Simulation summary

UMn4P2 in P42/mnm, (100) surface, 3.5 Å film by r2SCAN (remark: doubtful) -> surface energy σ 1.33 J/m2
YAu8Al2 in C2/m, (110) surface, 4.0 Å film by HSE06 (remark: doubtful: it includes the strain energy of another functional's geometry) -> surface energy σ 0.92 J/m2
KPbF2Br in Cmcm, (110) surface, 10.8 Å film by optB86b-vdW (remark: doubtful: it includes the strain energy of another functional's geometry) -> surface energy σ 0.38 J/m2
Ca2Mg4Zn in R-3m, (0001) surface, 22.2 Å film by PBEsol+D3(BJ) (remark: doubtful: it includes the strain energy of another functional's geometry) -> surface energy σ 0.91 J/m2
CaPtCuGa2(1 0 0) in P4/nmm, tetragonal, d_slab = 6.4 Å by r2SCAN+SOC (remark: doubtful: it includes the strain energy of another functional's geometry) -> surface energy σ 1.11 J/m2
YGa4(1 0 0) in Imma, orthorhombic, d_slab = 6.6 Å by HSE06 (remark: doubtful: it includes the strain energy of another functional's geometry) -> surface energy σ 0.87 J/m2
BaPd2Ga(10-10) in R-3m, rhombohedral, d_slab = 7.6 Å by PBEsol -> surface energy σ 1.12 J/m2
Au2Cu3Al2(0 0 1) in C2/m, monoclinic, d_slab = 18.9 Å by r2SCAN+SOC (remark: doubtful: it includes the strain energy of another functional's geometry) -> surface energy σ 1.26 J/m2
MnRhNiGa(1 1 0) in F-43m, cubic, d_slab = 8.3 Å by r2SCAN+rVV10 (remark: doubtful: it includes the strain energy of another functional's geometry) -> surface energy σ 2.13 J/m2
MgLa2Cu2(1 0 1) in P4/mbm, tetragonal, d_slab = 7.0 Å by PBEsol -> surface energy σ 1.10 J/m2
Ir2Ni(0 0 1) in I4/mmm, tetragonal, d_slab = 10.8 Å by r2SCAN -> surface energy σ 3.21 J/m2
La3ZnN(11-20) in R-3c, rhombohedral, d_slab = 14.1 Å by PBEsol -> surface energy σ 1.00 J/m2
Ti3TaMo8(0 0 1) in Immm, orthorhombic, d_slab = 4.8 Å by PET-OMat-S (machine-learned potential) -> surface energy σ 3.38 J/m2
D1a WNi4(1 0 1), d_slab = 6.0 Å by PBEsol -> surface energy σ 3.27 J/m2
BaAl2Ge2(1 0 1) in I4/mmm, tetragonal, d_slab = 8.1 Å by PBEsol -> surface energy σ 0.73 J/m2
MnFe2Co3(1 1 0) in P4/mmm, tetragonal, d_slab = 8.0 Å by HSE06 (remark: doubtful: it includes the strain energy of another functional's geometry) -> surface energy σ 2.31 J/m2
RbK2I3(11-20) in P-3m1, trigonal, d_slab = 12.6 Å by WC (remark: doubtful: it includes the strain energy of another functional's geometry) -> surface energy σ 0.19 J/m2
In2Te(1 0 0) in Cmcm, orthorhombic, d_slab = 4.3 Å by MACE-MPA-0 (machine-learned potential) -> surface energy σ 0.23 J/m2
La2CoNiO6(11-20) in R-3, rhombohedral, d_slab = 8.1 Å by r2SCAN -> surface energy σ 1.24 J/m2
Rh2O3(II)-type Ga2O3(1 0 0), d_slab = 14.7 Å by r2SCAN -> surface energy σ 1.35 J/m2
MgRhSi2(0 1 0) in Cmcm, orthorhombic, d_slab = 4.5 Å by HSE06 (remark: doubtful: it includes the strain energy of another functional's geometry) -> surface energy σ 1.41 J/m2
Co2Ni2GeSi3(1 1 0) in Fmm2, orthorhombic, d_slab = 11.0 Å by HSE06 (remark: doubtful: it includes the strain energy of another functional's geometry) -> surface energy σ 1.07 J/m2
YMoN3 in P21/m, (110) surface, 11.9 Å film by mBEEF (remark: doubtful: it includes the strain energy of another functional's geometry) -> surface energy σ 0.84 J/m2
Y5NiAu4(1 0 1) in P4/mmm, tetragonal, d_slab = 13.8 Å by PET-OMat-S (machine-learned potential) -> surface energy σ 1.00 J/m2